First-principles data

* F-terminated Si0.5Ge0.5(100)-(2×1) surface with one F per dimer atom, etch step (*Ge)2(*GeF)SiF + F2(g) → (*Ge)2SiF2 + *GeF2 (F2 breaking the Si-Ge dimer bond), four-coordinate silicon site, initial bond distances 1.59 Å to fluorine and 2.38, 2.39 and 2.46 Å to germanium, 1.22 nm² cell: r²SCAN+rVV10 (remark: one random arrangement of the alloy) zero-point energy correction to the reaction energy, from separated reactants to product 0.07 eV
* (110) surface of silicon with every outermost atom terminated by a single hydrogen atom, etch step (*Si)SiF3 + H2O(g) → *SiH + SiF3(OH)(g) (H2O breaking the last Si-Si back bond; once the site has reacted with 2 HF), 1.25 nm² supercell: r²SCAN+rVV10 (remark: may include the relief of strain in an etched pit) zero-point energy correction to the reaction energy from separated reactants to separated products -0.02 eV
* hydroxylated tetragonal SrTiO3(001), SrO-ended, with 3.3 OH that bridge two Sr and 3.3 lattice OH per nm², etch step *Sr + *OH + HBr(g) → *Sr-Br + H2O(g) (HBr turning OH into H2O, with its Br going to Sr), surface unit cell of 1.21 nm²: r²SCAN+rVV10 (remark: the surface is metastable, as it has a lower form) zero-point energy correction to the reaction energy, from separated reactants to separated products 0.09 eV
* AlN in the amorphous state, reaction Al-N + H2O → Al-OH + H-N of one molecule with one Al-N bond, attack at the Al of one AlN4 unit, on a typical 1.83 Å bond whose leaving N is shared by 4 Al at 104°, 108° and 114° to it: r²SCAN+rVV10 (remark: a learned potential made the glass; other bonds change too; the molecule falls apart with no barrier; the attacked bond doesn't fully break) ZPE(products) − ZPE(free reactant molecule) − ZPE(empty glass) 0.15 eV
* hydroxylated (101) surface of α-cristobalite SiO2, 4.9 OH nm⁻², all single silanols, reaction O-Hf(NEtMe)3* + N2H4 → O-Hf(NEtMe)2(NHNH2)* + HNEtMe (co-reactant's ligand exchange; following O-H* + Hf(NEtMe)4 → O-Hf(NEtMe)3* + HNEtMe; the grafted Hf is bonded to one O and one OH of the surface), surface cell area 1.63 nm²: r²SCAN+rVV10 (remark: other bonds change too) zero-point energy correction to the reaction energy from the separated reactants to the separated products 0.09 eV
* hydrogenated a-SiCN containing 39 atom % H (Si36N22C28H54 supercell), reaction Si-N + NH3 → Si-NH2 + H-N of one molecule with one Si-N bond, at one 1.72 Å bond taken as typical, where the attacked silicon bonds to 3 N and 1 C and the departing nitrogen to 1 H and 2 Si, making angles of 118° and 128° with the bond: r²SCAN+rVV10 (remark: the glass is a bond-switching model; other bonds change too) ZPE(products) − ZPE(free reactant molecule) − ZPE(empty glass) 0.13 eV
* bare β-Si3N4(0001), reaction Si2Cl6 → SiCl3* + SiCl3* (dissociative adsorption; SiCl3 = trichlorosilyl), 1.50 nm² surface cell: r²SCAN+rVV10 (remark: other bonds change too) zero-point correction to the reaction energy (from the separated reactants to the product) 0.07 eV
* clean Si(001)-2×1 with −1.5% in-plane biaxial strain, reaction P (second layer) + Si (top layer) → P (top layer) + Si (second layer) (direct exchange between the top two layers; the two bonded atoms swap places directly, with no adatom or vacancy to help), surface cell area 2.29 nm²: r²SCAN+rVV10 ΔZPE of reaction 0.01 eV
* clean GaN(11-20), reaction Mg(C5H5)2(g) → MgC5H5* + C5H5* (dissociative adsorption; MgC5H5 goes to the Ga atom and C5H5 to the N atom) at two top atoms that surface each other across a trough (bare Ga and bare N), 1.14 nm² cell: r²SCAN+rVV10 (remark: one fragment hasn't reached its own site) zero-point energy correction to the reaction energy from the separated reactants to the product 0.05 eV